Calculations on (ethylcyclopentadienyl)(pyrrolyl)ruthenium adsorbed on a full inhibitor layer of butanethiol (bound by BuSH → C4H9S* + ½ H2; 5.7 per nm²) on bare Ru(0001) (1.57 nm² cell, gas at 10 Pa) with transition-state theory on rev-vdW-DF2//r²SCAN+rVV10 (remark: not checked against measurements; with estimated vibrations) yield a log10 θ_mol,eq (fractional, non-reactive) at 250 °C of -10.6.
Calculations on a Ga atom (neighbours O at 1.83, 1.93 and 1.94 Å; nearest metal Ga at 2.95 Å; 1.74 Å from the defect) with the most spin in its sphere at an O vacancy (charge +1; the missing O was bonded to 3 Ga; nearest metals Ga at 1.7 Å, Ga at 1.9 Å, Ga at 2.6 Å, Ga at 3.4 Å and Zn at 3.4 Å) in amorphous phase of In-Ga-Zn-O with 1:2:1 cation stoichiometry with HSE06 on r²SCAN geometries (remark: not checked against measurements; a learned potential made the glass; this method's Ga and In couplings were 30 to 70% too small in two measured radicals; the isotropic part lacks core polarization; this form is never the stable one in HSE06) yield an isotropic hyperfine parameter for ⁶⁹Ga of 1199 MHz, a smallest-magnitude principal component of the ⁶⁹Ga HFC tensor of 1142 MHz, a ⁶⁹Ga hyperfine principal value (intermediate in magnitude) of 1145 MHz and a ⁶⁹Ga hyperfine tensor eigenvalue of greatest magnitude of 1309 MHz.
Calculations on polar orthorhombic (Pca21) ZrO2 with Ga on 6.25% of the cation sites and compensating vacancies on 1.56% of the O sites (stress-free, one quasi-random Zr30Ga2O63 cell) with HSE06 hybrid DFT (remark: not checked against measurements) yield a calculated E_gap (counting any defect levels) of 5.19 eV.
With r²SCAN+rVV10, we obtain for MeNHNH2 adsorbed on α-cristobalite SiO2(101) with 4.9 single silanols per nm² (adsorbed without dissociation, 0.61/nm²) (remark: this method missed its lab check) an E_ads (negative for stable adsorption) of -1.01 eV.
With transition-state theory on r²SCAN+rVV10, we obtain for the reaction O-H* + Hf(NMe2)4 → O-Hf(NMe2)3* + HNMe2 (Hf(NMe2)4 = tetrakis(dimethylamido)hafnium) at a full inhibitor layer of bis(dimethylamino)dimethylsilane (bound by SiMe2(NMe2)2 + H* → SiC4H12N* + C2H7N; 2.0 per nm²), less one molecule per cell, on amorphous TiO2 with 4.1×10¹⁴ OH/cm² (1.46 nm² surface unit cell, gas-phase pressure of 10 Pa) (remark: not checked against measurements; an unconfirmed saddle; one patch of a glass that a learned potential made; with estimated vibrations) a common logarithm of the net per-site reaction rate in s⁻¹ at 150 °C, competition from other reactions ignored of 2.4, a common logarithm of the net per-site reaction rate in s⁻¹ at 250 °C, competition from other reactions ignored of 3.8 and a common logarithm of the net per-site reaction rate in s⁻¹ at 350 °C, competition from other reactions ignored of 2.7.
Calculations on the gas-phase ion-pair formation e⁻ + InCl(OMe) → In(OMe)⁺ + Cl⁻ + e⁻ with CCSD(T)//ωB97X-D3(BJ) (remark: not checked against measurements) yield a thermochemical threshold Eth(0 K) of 6.78 eV.
With ωB97M-V//r²SCAN+rVV10, we obtain for the reaction O-[C6H11]* + Ru(EtCp)2 → O-Ru(EtCp)* + [C6H11]EtCp (Ru(EtCp)2 = bis(ethylcyclopentadienyl)ruthenium) at a full inhibitor layer of 3-hexyne (bound by hexyne + H* → C6H11*; 2.5 per nm²) on amorphous HfO2 with 6.7×10¹⁴ OH/cm² (1.19 nm² of surface per supercell) (remark: not checked against measurements; one patch of a glass that a learned potential made; the separated products may be too high) a ΔE_rxn (separated reactants → separated products) of 2.87 eV.
With LAK on r²SCAN geometries, we obtain for an O atom (bonded to 1 Ga and 2 Zn; 3.15 Å from the defect) at interstitial H (charge -1; as H on metal; nearest metals Zn at 1.6 Å, Zn at 1.7 Å, Zn at 2.4 Å, Zn at 2.8 Å and Ga at 3.5 Å) in amorphous gallium-zinc oxide (2:1 Ga:Zn) (remark: such values missed their lab check; a learned potential made the glass; usually not the lowest form at this charge; includes a lasting rearrangement of the glass) a nuclear quadrupole coupling constant C_Q of ¹⁷O of 5.33 MHz.